Computed values

gas-phase reaction TiI(OMe)3 → Ti(OMe)3 + I | a collision-limit estimate on PBE0-D3(BJ) (remark: not checked against measurements) | upper-bound log10 k(p→∞) at 200 °C, with k in s⁻¹ -12.7 | upper-bound log10 k(p→∞) at 300 °C, with k in s⁻¹ -7.4 | upper-bound log10 k(p→∞) at 400 °C, with k in s⁻¹ -3.7
the gas-phase reaction Ti(NiPr2)(OMe)3 → Ti(OMe)3 + NiPr2 | a collision-limit estimate on CCSD(T)//PBE0-D3(BJ) (remark: not checked against measurements) | upper-bound log10 k(p→∞) at 200 °C, with k in s⁻¹ -13.1 | upper-bound log10 k(p→∞) at 300 °C, with k in s⁻¹ -7.2 | upper-bound log10 k(p→∞) at 400 °C, with k in s⁻¹ -3.0
gas-phase reaction AlMeCl2(C2H4) → AlMeCl2 + C2H4 | a collision-limit estimate on PBE0-D3(BJ) (remark: not checked against measurements) | upper-bound log10 k(p→∞) at 200 °C, with k in s⁻¹ 12.3
gas-phase reaction Ag(iPr-amd) → Ag + iPr-amd, iPr-amd: N,N'-diisopropylacetamidinato | a collision-limit estimate on PBE0-D3(BJ) (remark: not checked against measurements) | upper-bound log10 k(p→∞) at 300 °C, with k in s⁻¹ 0.4 | upper-bound log10 k(p→∞) at 400 °C, with k in s⁻¹ 2.9
gas-phase reaction ZrCpCl3 → ZrCpCl2 + Cl | a collision-limit estimate on CCSD(T)//PBE0-D3(BJ) (remark: not checked against measurements) | upper-bound log10 k(p→∞) at 200 °C, with k in s⁻¹ -33.2 | upper-bound log10 k(p→∞) at 300 °C, with k in s⁻¹ -24.5 | upper-bound log10 k(p→∞) at 400 °C, with k in s⁻¹ -18.4
gas-phase reaction Pt(CO)3(PH3) → Pt(CO)2(PH3) + CO | a collision-limit estimate on r2SCAN-D4//PBE0-D3(BJ) (remark: not checked against measurements) | upper-bound log10 k(p→∞) at 200 °C, with k in s⁻¹ 9.2 | upper-bound log10 k(p→∞) at 300 °C, with k in s⁻¹ 10.8 | upper-bound log10 k(p→∞) at 400 °C, with k in s⁻¹ 11.9
gas-phase reaction LaCp2(SH) → LaCp2 + SH | a collision-limit estimate on ωB97M(2)//PBE0-D3(BJ) (remark: not checked against measurements) | upper-bound log10 k(p→∞) at 200 °C, with k in s⁻¹ -26.0 | upper-bound log10 k(p→∞) at 300 °C, with k in s⁻¹ -18.3 | upper-bound log10 k(p→∞) at 400 °C, with k in s⁻¹ -13.0
gas-phase reaction ZnMePh → ZnMe + Ph | a collision-limit estimate on ωB97M(2)//PBE0-D3(BJ) (remark: not checked against measurements) | upper-bound log10 k(p→∞) at 200 °C, with k in s⁻¹ -21.0 | upper-bound log10 k(p→∞) at 300 °C, with k in s⁻¹ -14.2 | upper-bound log10 k(p→∞) at 400 °C, with k in s⁻¹ -9.3
the gas-phase reaction Ga(SiH3)3 → Ga(SiH3)2 + SiH3 | a collision-limit estimate on ωB97M-V//PBE0-D3(BJ) (remark: not checked against measurements) | upper-bound log10 k(p→∞) at 200 °C, with k in s⁻¹ -12.0 | upper-bound log10 k(p→∞) at 300 °C, with k in s⁻¹ -6.6 | upper-bound log10 k(p→∞) at 400 °C, with k in s⁻¹ -2.9